DFT results

When monoclinic HfSi2N4 (Cc) is calculated with HSE06@PBE, the theoretical VBM–CBM gap is 3.18 eV.
In the lab, unstrained CuBiS2 (Pnma) shows a band gap of 1.65 eV (approximate value). When emplectite CuBiS2 (+3.6% biaxial strain parallel to (001)) is calculated with PBE, the theoretical VBM–CBM gap is 0.27 eV.